Calculated properties

* Si(111) with all top-layer Si atoms singly H-terminated, reaction Si-H* + SiCl4 → Si-SiCl3* + HCl (ligand exchange on a hydrogen-ended surface), 1.15 nm² cell: transition-state theory on rev-vdW-DF2//r²SCAN+rVV10 (remark: not checked against measurements) log10 of the rate constant of crossing the barrier in s⁻¹ (from the adsorbed state, 300 °C) -7.8, log10 of the rate constant of crossing the barrier in s⁻¹ (from the adsorbed state, 400 °C) -4.7